Calculations on NiAs-type chromium antimonide (uniaxial ε_[11-20] = +2%, ε⊥ = 0) with r2SCAN yield a DOS within ~0.2 eV of EF of 0.426 states/eV per atom, an average vF of 5.034 10⁵ m/s, a spin polarisation near the Fermi level of 71.44 % and a maximum spin magnetic moment on a single atom of 3.368 Bohr magnetons. Experimentally, unstrained CrSb (P63/mmc) has an ordered moment of 2.7 μB (for Cr, 298 K, neutron diffraction). Calculations on PtSeTe (space group P3m1) (+1% uniaxial strain along [1-100]) with PBE+D3(BJ) yield a DOS within ~0.2 eV of EF of 0.337 states/eV per atom, an average vF of 5.413 10⁵ m/s, a total energy per atom referenced to zero strain of 0.761 meV atom⁻¹ and a tension-positive uniaxial stress of 1.164 GPa. Calculations on Fe2PdNi (space group P3m1) with r2SCAN yield a DOS within ~0.2 eV of EF of 0.840 states/eV per atom, an average vF of 3.364 10⁵ m/s, a spin polarisation near the Fermi level of -67.15 % and a maximum spin magnetic moment on a single atom of 2.956 Bohr magnetons. With PBE, we obtain for Pd2Pt2SeSTe2 (space group P3m1) a DOS within ~0.2 eV of EF of 0.510 states/eV per atom. Calculations on AuGaSe2 (space group P3m1) with r2SCAN yield a DOS within ~0.2 eV of EF of 0.237 states/eV per atom. Calculations on copper(I) sulfide (space group F-43m) with r2SCAN (remark: doubtful) yield a DOS within ~0.2 eV of EF of 0.050 states/eV per atom. With PBEsol, we obtain for CoNi3Si4 (space group Pm) (biaxially strained by +4.5% in the (010) plane, cell otherwise fixed) a DOS within ~0.2 eV of EF of 0.323 states/eV per atom, a total energy per atom referenced to zero strain of 53.78 meV atom⁻¹ and a ⟨σ∥⟩ (tension positive) of 14.72 GPa. Calculations on Nb2W2Mo (space group I4/mmm) (+4.5% biaxial strain in the (001) plane) with LDA (VWN) yield a DOS within ~0.2 eV of EF of 0.596 states/eV per atom.